Simulation summary

Q: What does r2SCAN+rVV10 give for Sr4SnN4 (#2)?
A: The κ_L along the highest-κ direction at 300 K (r2SCAN, BTE) is 3.42 W/m-K.

Q: What does r2SCAN+rVV10 give for CdAlSbS (#31) (temperature: 300)?
A: The κ_L along the highest-κ direction at 300 K (r2SCAN, BTE) is 9.64 W/m-K, the Tr(κ_L)/3 of the isotopically pure material at 300 K (BTE, r2SCAN functional) is 8.24 W/m-K, the four-phonon contribution to the total scattering rate of heat-carrying phonons at 300 K (BTE, r2SCAN) is 15.7 %, the phonon mean-free-path at a normalised accumulated thermal conductivity of 0.5 at 300 K (Peierls–Boltzmann equation, r²SCAN) is 251.2 nm, the BTE-calculated LTC along the a axis at 300 K using r2SCAN is 9.64 W/m-K and the r2SCAN lattice thermal conductivity κ_L in the b direction at 300 K from the phonon Boltzmann equation is 6.48 W/m-K.

Task: estimate the r2SCAN+rVV10 result for K2ZnSnTe4 (I-42m).
Answer: κ_L along the highest-κ direction at 300 K (r2SCAN, BTE) 2.57 W/m-K

Task: estimate the r²SCAN result for lithium niobite (LiNbO2).
Answer: κ_L along the highest-κ direction at 300 K (r2SCAN, BTE) 27.52 W/m-K

Q: What does r2SCAN+rVV10 give for stannite Cu2ZnGeS4 (#121)?
A: The κ_L along the highest-κ direction at 300 K (r2SCAN, BTE) is 10.74 W/m-K.

Task: estimate the r²SCAN result for c-Si.
Answer: κ_L along the highest-κ direction at 300 K (r2SCAN, BTE) 159.71 W/m-K and lattice thermal conductivity enhancement on isotopic purification at 300 K (r2SCAN) 6.2 %

Q: What does r²SCAN give for AgZnGaTe3 (I-42d) (temperature: 300)?
A: The κ_L along the highest-κ direction at 300 K (r2SCAN, BTE) is 2.84 W/m-K, the Tr(κ_L)/3 of the isotopically pure material at 300 K (BTE, r2SCAN functional) is 2.67 W/m-K, the four-phonon contribution to the total scattering rate of heat-carrying phonons at 300 K (BTE, r2SCAN) is 18.2 %, the phonon mean-free-path at a normalised accumulated thermal conductivity of 0.5 at 300 K (Peierls–Boltzmann equation, r²SCAN) is 132.4 nm, the BTE-calculated LTC along the a axis at 300 K using r2SCAN is 2.84 W/m-K and the r2SCAN lattice thermal conductivity κ_L in the b direction at 300 K from the phonon Boltzmann equation is 2.84 W/m-K.

Task: estimate the r²SCAN result for orthorhombic ZnGeN2.
Answer: κ_L along the highest-κ direction at 300 K (r2SCAN, BTE) 68.51 W/m-K

Task: estimate the r²SCAN result for BaNb2O6 (#55).
Answer: κ_L along the highest-κ direction at 300 K (r2SCAN, BTE) 7.36 W/m-K

Task: estimate the r²SCAN result for MgAl2SiN4 (#31) (temperature: 300).
Answer: κ_L along the highest-κ direction at 300 K (r2SCAN, BTE) 107.44 W/m-K, Tr(κ_L)/3 of the isotopically pure material at 300 K (BTE, r2SCAN functional) 107.90 W/m-K, four-phonon contribution to the total scattering rate of heat-carrying phonons at 300 K (BTE, r2SCAN) 2.0 %, phonon mean-free-path at a normalised accumulated thermal conductivity of 0.5 at 300 K (Peierls–Boltzmann equation, r²SCAN) 275.8 nm, BTE-calculated LTC along the a axis at 300 K using r2SCAN 103.40 W/m-K and r2SCAN lattice thermal conductivity κ_L in the b direction at 300 K from the phonon Boltzmann equation 99.39 W/m-K

Q: What does r2SCAN+rVV10 give for NaPt2Se3 (#186)?
A: The κ_L along the highest-κ direction at 300 K (r2SCAN, BTE) is 4.43 W/m-K.

Task: estimate the r²SCAN result for CdGa4Sb4S (#160).
Answer: κ_L along the highest-κ direction at 300 K (r2SCAN, BTE) 13.78 W/m-K

Q: What does r²SCAN give for AgTa3O8 (P21/c)?
A: The κ_L along the highest-κ direction at 300 K (r2SCAN, BTE) is 3.35 W/m-K.

Q: What does r²SCAN give for Ca3Ga2Sn2SiO12 (#142)?
A: The κ_L along the highest-κ direction at 300 K (r2SCAN, BTE) is 7.19 W/m-K.

Task: estimate the r²SCAN result for BaSe2S (#4) (temperature: 300).
Answer: κ_L along the highest-κ direction at 300 K (r2SCAN, BTE) 1.32 W/m-K, Tr(κ_L)/3 of the isotopically pure material at 300 K (BTE, r2SCAN functional) 1.28 W/m-K, four-phonon contribution to the total scattering rate of heat-carrying phonons at 300 K (BTE, r2SCAN) 7.3 %, phonon mean-free-path at a normalised accumulated thermal conductivity of 0.5 at 300 K (Peierls–Boltzmann equation, r²SCAN) 20.7 nm, BTE-calculated LTC along the a axis at 300 K using r2SCAN 1.32 W/m-K and r2SCAN lattice thermal conductivity κ_L in the b direction at 300 K from the phonon Boltzmann equation 1.30 W/m-K

Q: What does r²SCAN give for Cu2Ga2Te3S (C2)?
A: The κ_L along the highest-κ direction at 300 K (r2SCAN, BTE) is 7.45 W/m-K.

Task: estimate the r²SCAN result for CaSiTeO6 (#149).
Answer: κ_L along the highest-κ direction at 300 K (r2SCAN, BTE) 17.35 W/m-K

Task: estimate the r²SCAN result for MgP2O6 (C2/c).
Answer: κ_L along the highest-κ direction at 300 K (r2SCAN, BTE) 12.38 W/m-K

Q: What does r²SCAN give for Ge3N4 (#159)?
A: The κ_L along the highest-κ direction at 300 K (r2SCAN, BTE) is 59.23 W/m-K.

Q: What does r2SCAN+rVV10 give for Ca2ZnAsN (P21/m)?
A: The κ_L along the highest-κ direction at 300 K (r2SCAN, BTE) is 5.71 W/m-K.

Q: What does r²SCAN give for 9R-BaGeO3 (R-3m)?
A: The κ_L along the highest-κ direction at 300 K (r2SCAN, BTE) is 5.18 W/m-K.

Task: estimate the r²SCAN result for BaHgO2 (#166).
Answer: κ_L along the highest-κ direction at 300 K (r2SCAN, BTE) 9.87 W/m-K and lattice thermal conductivity enhancement on isotopic purification at 300 K (r2SCAN) 0.5 %

Q: What does r2SCAN+rVV10 give for Sc2SiS (#141) (temperature: 300, grain: 20) (remark: without scattering by electrons; metallic, and in good metals electrons carry most of the heat; the lattice part leaves out scattering by electrons, so may be too high)?
A: The κ_L along the highest-κ direction at 300 K (r2SCAN, BTE) is 33.50 W/m-K, the Tr(κ_L)/3 of the isotopically pure material at 300 K (BTE, r2SCAN functional) is 30.19 W/m-K, the BTE-calculated LTC along the a axis at 300 K using r2SCAN is 33.50 W/m-K, the r2SCAN lattice thermal conductivity κ_L in the b direction at 300 K from the phonon Boltzmann equation is 33.50 W/m-K and the c-axis phonon thermal conductivity κ_ph at T = 300 K (Boltzmann transport equation, r²SCAN meta-GGA) is 22.91 W/m-K.

Q: What does r2SCAN+rVV10 give for HgGa4As4Se (Imm2) (temperature: 300)?
A: The κ_L along the highest-κ direction at 300 K (r2SCAN, BTE) is 6.68 W/m-K, the Tr(κ_L)/3 of the isotopically pure material at 300 K (BTE, r2SCAN functional) is 4.66 W/m-K, the four-phonon contribution to the total scattering rate of heat-carrying phonons at 300 K (BTE, r2SCAN) is 17.8 %, the phonon mean-free-path at a normalised accumulated thermal conductivity of 0.5 at 300 K (Peierls–Boltzmann equation, r²SCAN) is 30.1 nm, the BTE-calculated LTC along the a axis at 300 K using r2SCAN is 6.68 W/m-K and the r2SCAN lattice thermal conductivity κ_L in the b direction at 300 K from the phonon Boltzmann equation is 2.60 W/m-K.

Task: estimate the r2SCAN+rVV10 result for Ca2AsCl (#166).
Answer: κ_L along the highest-κ direction at 300 K (r2SCAN, BTE) 1.76 W/m-K

Task: estimate the r²SCAN result for GaAl7N8 (#8).
Answer: κ_L along the highest-κ direction at 300 K (r2SCAN, BTE) 147.19 W/m-K

Task: estimate the r2SCAN+rVV10 result for Sb2Te2S (#166).
Answer: κ_L along the highest-κ direction at 300 K (r2SCAN, BTE) 2.10 W/m-K

Q: What does r²SCAN give for CaSeO3 (#148)?
A: The κ_L along the highest-κ direction at 300 K (r2SCAN, BTE) is 2.14 W/m-K.

Q: What does r²SCAN give for CdZn2O3 (#9)?
A: The κ_L along the highest-κ direction at 300 K (r2SCAN, BTE) is 10.97 W/m-K.

Task: estimate the r²SCAN result for Na3TeF (#221).
Answer: κ_L along the highest-κ direction at 300 K (r2SCAN, BTE) 1.77 W/m-K

Q: What does r²SCAN give for zinc-blende CdS?
A: The κ_L along the highest-κ direction at 300 K (r2SCAN, BTE) is 15.21 W/m-K.

Task: estimate the r²SCAN result for BaMg2Ga2N4 (#8).
Answer: κ_L along the highest-κ direction at 300 K (r2SCAN, BTE) 11.11 W/m-K